DFT results

Ag2CdSnTe4 in I-42m / HSE / calculated least direct gap 0.58 eV
Y2MnFeO6 in P21/c / r²SCAN / magnetic moment 0.40 μB/atom
calcium nitride hydride in R-3m / AFQMC on cohesion (against r²SCAN) / correction by AFQMC to the cohesive energy -0.20 eV per atom
Ba4Bi2O9 in P-1 / evGW0 from r²SCAN / least direct gap by evGW0 2.79 eV